{"compound": "Mn5Cr3O16", "space_group": "No. 8", "method": "r²SCAN+U", "elastic tensor component C11 [GPa]": 304, "elastic tensor component C12 [GPa]": 98.8, "elastic tensor component C13 [GPa]": 83.1, "elastic tensor component C22 [GPa]": 301, "elastic tensor component C23 [GPa]": 83.6, "elastic tensor component C33 [GPa]": 209}
{"compound": "Ba5Co5O14", "space_group": "No. 5", "method": "r²SCAN+U", "elastic tensor component C11 [GPa]": 185, "elastic tensor component C12 [GPa]": 64.9, "elastic tensor component C13 [GPa]": 59.1, "elastic tensor component C22 [GPa]": 185, "elastic tensor component C23 [GPa]": 60.9, "elastic tensor component C33 [GPa]": 236}
{"compound": "SrLaCu2As2", "space_group": "No. 164", "method": "DFT (r2SCAN)", "elastic tensor component C11 [GPa]": 165, "elastic tensor component C12 [GPa]": 49.3, "elastic tensor component C13 [GPa]": 39.0, "elastic tensor component C33 [GPa]": 116, "elastic tensor component C44 [GPa]": 44.8, "elastic tensor component C14 [GPa]": 1.6}
{"compound": "LaZrO2N", "space_group": "No. 62", "method": "DFT (r2SCAN)", "elastic tensor component C44 [GPa]": 114, "elastic tensor component C55 [GPa]": 98.5, "elastic tensor component C66 [GPa]": 118}
{"compound": "FePt5P", "space_group": "No. 123", "method": "DFT (r2SCAN)", "elastic tensor component C11 [GPa]": 325, "elastic tensor component C12 [GPa]": 219, "elastic tensor component C13 [GPa]": 181, "elastic tensor component C33 [GPa]": 354, "elastic tensor component C44 [GPa]": 71.5, "elastic tensor component C66 [GPa]": 139}
{"compound": "V2CoPt3", "space_group": "No. 65", "method": "DFT (r2SCAN)", "elastic tensor component C44 [GPa]": 143, "elastic tensor component C55 [GPa]": 133, "elastic tensor component C66 [GPa]": 192}
{"compound": "La3AsTe2", "space_group": "No. 12", "method": "r²SCAN+rVV10", "elastic tensor component C46 [GPa]": 23.8}
{"compound": "CrMoO3", "space_group": "No. 148", "method": "r²SCAN+U", "elastic tensor component C11 [GPa]": 299, "elastic tensor component C12 [GPa]": 143, "elastic tensor component C13 [GPa]": 182, "elastic tensor component C33 [GPa]": 323, "elastic tensor component C44 [GPa]": 137, "elastic tensor component C14 [GPa]": -25.4}
{"compound": "Ca2Cu3Ge2", "space_group": "No. 12", "method": "DFT (r2SCAN)", "elastic tensor component C46 [GPa]": -5.4}
{"compound": "Ca9Al4", "space_group": "No. 87", "method": "DFT (r2SCAN)", "elastic tensor component C11 [GPa]": 40.7, "elastic tensor component C12 [GPa]": 24.3, "elastic tensor component C13 [GPa]": 17.8, "elastic tensor component C33 [GPa]": 60.4, "elastic tensor component C44 [GPa]": 22.8, "elastic tensor component C66 [GPa]": 8.5}
{"compound": "CsCl-type KCl", "method": "r²SCAN+rVV10", "elastic tensor component C11 [GPa]": 57.9, "elastic tensor component C12 [GPa]": 9.0, "elastic tensor component C44 [GPa]": 10.3}
{"compound": "ZrPd9Ga2", "space_group": "No. 123", "method": "DFT (r2SCAN)", "elastic tensor component C11 [GPa]": 223, "elastic tensor component C12 [GPa]": 151, "elastic tensor component C13 [GPa]": 156, "elastic tensor component C33 [GPa]": 215, "elastic tensor component C44 [GPa]": 88.4, "elastic tensor component C66 [GPa]": 78.9}
{"compound": "Co2GeF8", "space_group": "No. 2", "method": "r²SCAN+U", "elastic tensor component C44 [GPa]": 69.3, "elastic tensor component C55 [GPa]": 21.1, "elastic tensor component C66 [GPa]": 19.5, "elastic tensor component C14 [GPa]": 6.0, "elastic tensor component C15 [GPa]": 1.6, "elastic tensor component C16 [GPa]": 4.3}
{"compound": "Sr6Pd2Cu", "space_group": "No. 12", "method": "r²SCAN+rVV10", "elastic tensor component C44 [GPa]": 7.9, "elastic tensor component C55 [GPa]": 6.5, "elastic tensor component C66 [GPa]": 10.2, "elastic tensor component C15 [GPa]": 1.9, "elastic tensor component C25 [GPa]": 0.1, "elastic tensor component C35 [GPa]": 2.2}
{"compound": "FeAs2", "space_group": "Pnnm", "method": "DFT (r2SCAN)", "elastic tensor component C11 [GPa]": 338, "elastic tensor component C12 [GPa]": 68.8, "elastic tensor component C13 [GPa]": 99.6, "elastic tensor component C22 [GPa]": 368, "elastic tensor component C23 [GPa]": 32.7, "elastic tensor component C33 [GPa]": 262}
{"compound": "C26H8F2N4S4", "space_group": "P-1", "method": "r²SCAN+rVV10", "elastic tensor component C11 [GPa]": 35.7, "elastic tensor component C12 [GPa]": 7.2, "elastic tensor component C13 [GPa]": 10.6, "elastic tensor component C22 [GPa]": 22.7, "elastic tensor component C23 [GPa]": 13.2, "elastic tensor component C33 [GPa]": 33.3}
{"compound": "EuGa", "space_group": "No. 12", "method": "DFT (r2SCAN)", "elastic tensor component C11 [GPa]": 87.3, "elastic tensor component C12 [GPa]": 21.0, "elastic tensor component C13 [GPa]": 30.9, "elastic tensor component C22 [GPa]": 81.5, "elastic tensor component C23 [GPa]": 2.8, "elastic tensor component C33 [GPa]": 69.3}
{"compound": "Pr2Sn2O7", "space_group": "No. 227", "method": "DFT (r2SCAN)", "elastic tensor component C11 [GPa]": 295, "elastic tensor component C12 [GPa]": 120, "elastic tensor component C44 [GPa]": 95.3}
{"compound": "Sr3Zn2P4", "space_group": "No. 12", "method": "DFT (r2SCAN)", "elastic tensor component C11 [GPa]": 121, "elastic tensor component C12 [GPa]": 28.8, "elastic tensor component C13 [GPa]": 25.2, "elastic tensor component C22 [GPa]": 109, "elastic tensor component C23 [GPa]": 40.6, "elastic tensor component C33 [GPa]": 107}
{"compound": "Hf5Pd9P7", "space_group": "Amm2", "method": "DFT (r2SCAN)", "elastic tensor component C11 [GPa]": 223, "elastic tensor component C12 [GPa]": 134, "elastic tensor component C13 [GPa]": 139, "elastic tensor component C22 [GPa]": 213, "elastic tensor component C23 [GPa]": 124, "elastic tensor component C33 [GPa]": 217}
{"compound": "UIrGe", "space_group": "No. 62", "method": "DFT (r2SCAN)", "elastic tensor component C44 [GPa]": 55.6, "elastic tensor component C55 [GPa]": 56.9, "elastic tensor component C66 [GPa]": 51.9}
{"compound": "Mg2Ir3Ge2", "space_group": "No. 166", "method": "DFT (r2SCAN)", "elastic tensor component C11 [GPa]": 282, "elastic tensor component C12 [GPa]": 164, "elastic tensor component C13 [GPa]": 85.8, "elastic tensor component C33 [GPa]": 198, "elastic tensor component C44 [GPa]": 67.4, "elastic tensor component C14 [GPa]": 31.4}
{"compound": "τ-boride Zr2Ni21B6", "method": "DFT (r2SCAN)", "elastic tensor component C11 [GPa]": 360, "elastic tensor component C12 [GPa]": 183, "elastic tensor component C44 [GPa]": 93.1}
{"compound": "Ba3Sc4O9", "space_group": "R-3", "method": "DFT (r2SCAN)", "elastic tensor component C15 [GPa]": 1.2}
{"compound": "YCoC2", "space_group": "Cc", "method": "DFT (r2SCAN)", "elastic tensor component C46 [GPa]": 5.0}
{"compound": "Sm2As4O9", "space_group": "No. 2", "method": "DFT (r2SCAN)", "elastic tensor component C24 [GPa]": -8.0, "elastic tensor component C25 [GPa]": 1.4, "elastic tensor component C26 [GPa]": -0.6, "elastic tensor component C34 [GPa]": -8.2, "elastic tensor component C35 [GPa]": 11.7, "elastic tensor component C36 [GPa]": -1.7}
{"compound": "Fe2Ge3O8", "space_group": "C2/m", "method": "r²SCAN+U", "elastic tensor component C46 [GPa]": -10.6}
{"compound": "ScNi5P2", "space_group": "No. 71", "method": "DFT (r2SCAN)", "elastic tensor component C11 [GPa]": 274, "elastic tensor component C12 [GPa]": 112, "elastic tensor component C13 [GPa]": 141, "elastic tensor component C22 [GPa]": 386, "elastic tensor component C23 [GPa]": 116, "elastic tensor component C33 [GPa]": 290}
{"compound": "BaMn2AsN2", "space_group": "No. 2", "method": "DFT (r2SCAN)", "elastic tensor component C24 [GPa]": 6.4, "elastic tensor component C25 [GPa]": 8.4, "elastic tensor component C26 [GPa]": 16.8, "elastic tensor component C34 [GPa]": -0.2, "elastic tensor component C35 [GPa]": 5.7, "elastic tensor component C36 [GPa]": 4.6}
{"compound": "LaScNi2Ge2", "space_group": "No. 164", "method": "DFT (r2SCAN)", "elastic tensor component C11 [GPa]": 224, "elastic tensor component C12 [GPa]": 77.2, "elastic tensor component C13 [GPa]": 57.1, "elastic tensor component C33 [GPa]": 173, "elastic tensor component C44 [GPa]": 55.6, "elastic tensor component C14 [GPa]": 14.3}
{"compound": "Sc5ZrAl4", "space_group": "No. 123", "method": "DFT (r2SCAN)", "elastic tensor component C11 [GPa]": 109, "elastic tensor component C12 [GPa]": 55.9, "elastic tensor component C13 [GPa]": 73.1, "elastic tensor component C33 [GPa]": 92.4, "elastic tensor component C44 [GPa]": 92.2, "elastic tensor component C66 [GPa]": 79.9}
{"compound": "PtIrTe4", "space_group": "No. 10", "method": "r²SCAN+rVV10", "elastic tensor component C11 [GPa]": 63.0, "elastic tensor component C12 [GPa]": 30.3, "elastic tensor component C13 [GPa]": 31.9, "elastic tensor component C22 [GPa]": 163, "elastic tensor component C23 [GPa]": 55.3, "elastic tensor component C33 [GPa]": 162}